We ran r2SCAN+SOC on free carriers (electrons) in InLaO6W [P-31c, no. 163] and found that its highest power factor over relaxation time (300 K) is 4.3 ×10¹⁰ W/(m K² s), its highest power factor over relaxation time (600 K) is 11 ×10¹⁰ W/(m K² s) and its highest power factor over relaxation time (900 K) is 15 ×10¹⁰ W/(m K² s). We ran DFT-r2SCAN on SbO2F [Cc] and found that its refractive indices for light polarised (along b) is 1.851, its refractive indices for light polarised (at θ = 52° from z and φ = 180° from x) is 1.858 and its refractive indices for light polarised (at θ = 38° from z and φ = 0° from x) is 1.975. When free carriers (electrons) in yttrium oxyorthogermanate (Y2GeO5) [P21/c, no. 14] is calculated with HSE06+SOC, the Seebeck coefficient at 900 K (doping 1e+18 per cm³) is -544 μV/K, the Seebeck coefficient at 900 K (doping 1e+19 per cm³) is -347 μV/K and the Seebeck coefficient at 900 K (doping 1e+20 per cm³) is -164 μV/K. When Mg14ZnFeO16 [Pmmm] is calculated with r2SCAN+U, the rms displacement at 298 K (Mg, a) is 0.064 Å, the rms displacement at 298 K (Mg, b) is 0.065 Å, the rms displacement at 298 K (Mg, c) is 0.064 Å, the rms displacement at 298 K (Zn, a) is 0.065 Å, the rms displacement at 298 K (Zn, b) is 0.062 Å and the rms displacement at 298 K (Zn, c) is 0.071 Å. We ran DFT-r2SCAN on Ba2LuRuO6 [Fm-3m] and found that its rms displacement along one axis at 298 K (Ba) is 0.079 Å, its rms displacement along one axis at 298 K (Lu) is 0.057 Å, its rms displacement along one axis at 298 K (Ru) is 0.050 Å and its rms displacement along one axis at 298 K (O) is 0.087 Å. When Ba2ZnSi2O7 [C2/c] (at 600 K) is calculated with DFT-r2SCAN, the frequency below which heat is carried (50%) is 49 cm-1 and the frequency below which heat is carried (90%) is 218 cm-1. We ran DFT-r2SCAN on Ac2O2Se [P-3m1, no. 164] (at 300 K) and found that its frequency below which heat is carried in 100 nm grains (50%) is 69 cm-1 and its frequency below which heat is carried in 100 nm grains (90%) is 126 cm-1. When BCNiY [P4/nmm, no. 129] is calculated with DFT-r2SCAN, the plasma energy is 3.4 eV, the root mean square Fermi speed is 0.58 ×10⁶ m/s, the states of both spins at Fermi level is 0.16 per eV per atom, the electron phonon coupling lambda is 0.19, the transport electron phonon coupling is 0.22 and the phonon energy below which half of the transport coupling lies is 48 meV. We ran r2SCAN+SOC on Ge4S6Si [Cc, no. 9] and found that its undoped Seebeck coefficient with scattering by density of states (900 K) is -427 μV/K. When beta-tungsten monoboride (at 300 K) is calculated with DFT-r2SCAN, the cubic forces at classical thermal displacements percent of harmonic is 12, the four phonon percent of heat carrying phonons scattering is 5 and the tunnelling percent of conductivity is 0.00. We ran HSE06+SOC on As3BrHg2 [C2/c, no. 15] and found that its undoped conductivity over relaxation time (best conducting, 900 K) is 0.0017 ×10¹⁸ per Ω m s, its undoped conductivity over relaxation time (second, 900 K) is 0.0012 ×10¹⁸ per Ω m s and its undoped conductivity over relaxation time (third, 900 K) is 0.0010 ×10¹⁸ per Ω m s. When hexagonal lithium phosphide is calculated with DFT-r2SCAN, the mean phonon frequency (Li) is 332 cm-1 and the mean phonon frequency (P) is 223 cm-1. When free carriers (electrons) in L-FMg2N is calculated with r2SCAN+SOC, the highest power factor over relaxation time (300 K) is 2.3 ×10¹⁰ W/(m K² s), the highest power factor over relaxation time (600 K) is 6.3 ×10¹⁰ W/(m K² s) and the highest power factor over relaxation time (900 K) is 11 ×10¹⁰ W/(m K² s). We ran r2SCAN+U on O7PTi2V [P1, no. 1] (remark: without LO-TO splitting) and found that its highest zone-center phonon is 1093 cm⁻¹. When Gd6IrO12 [R-3, no. 148] is calculated with DFT-r2SCAN, the calculated band gap is 1.02 eV. When rubidium disulfide (Rb2S2) [P-62m, no. 189] is calculated with r2SCAN+rVV10 and r2SCAN (remark: signs depend on the cell's orientation), the piezoelectric stress coefficient (e11) is -0.04 C/m². We ran r2SCAN+rVV10 and r2SCAN on MgCdTe2 [P3m1] and found that its strongest infrared line is 243 cm-1, its strongest infrared line's intensity is 334 km/mol, its total infrared intensity is 763 km/mol and its highest polar longitudinal frequency is 277 cm-1. We ran r2SCAN+SOC on free holes in tin niobate (SnNb2O6) [R3, no. 146] and found that its Seebeck coefficient at 300 K (doping 1e+18 per cm³) is 746 μV/K, its Seebeck coefficient at 300 K (doping 1e+19 per cm³) is 548 μV/K, its Seebeck coefficient at 300 K (doping 1e+20 per cm³) is 348 μV/K and its Seebeck coefficient at 300 K (doping 1e+21 per cm³) is 138 μV/K. When Ag2CuTaTe4 [P-42m, no. 111] is calculated with r2SCAN+rVV10, the rms displacement along one axis at 298 K (Ag) is 0.150 Å, the rms displacement along one axis at 298 K (Cu) is 0.135 Å, the rms displacement along one axis at 298 K (Ta) is 0.102 Å and the rms displacement along one axis at 298 K (Te) is 0.126 Å. When Cd2SSe [P-4m2, no. 115] is calculated with r2SCAN+rVV10 and r2SCAN, the electron Frohlich coupling is 0.440, the electron polaron binding is 14 meV, the electron polaron mass is 0.13 m_e, the hole Frohlich coupling is 1.02, the hole polaron binding is 32 meV and the mean longitudinal polar phonon is 31 meV. When free holes in Ca2Ga2O5 [Ima2, no. 46] is calculated with r2SCAN+SOC, the Seebeck coefficient at 300 K (doping 1e+18 per cm³) is 607 μV/K, the Seebeck coefficient at 300 K (doping 1e+19 per cm³) is 409 μV/K, the Seebeck coefficient at 300 K (doping 1e+20 per cm³) is 211 μV/K and the Seebeck coefficient at 300 K (doping 1e+21 per cm³) is 45 μV/K. We ran r2SCAN+U on CoCr3O12Y4 [P-1, no. 2] and found that its vibrational free energy (50 K) is 69 meV/atom, its vibrational free energy (100 K) is 68 meV/atom, its vibrational free energy (200 K) is 61 meV/atom, its vibrational free energy (298 K) is 47 meV/atom, its vibrational free energy (600 K) is -31 meV/atom and its vibrational free energy (1000 K) is -191 meV/atom. We ran r2SCAN+U on the oxygen 1s core state in B-phase vanadium dioxide and found that its binding energy from the Fermi level is 529.19 eV. When Mg3O4V [Cmmm, no. 65] is calculated with DFT-HSE06, the electronic permittivity is 3.46, the refractive index is 1.86, the birefringence is 0.082, the reflectance below the gap is 0.090 and the electronic polarisability is 8.18 Å³ per formula unit.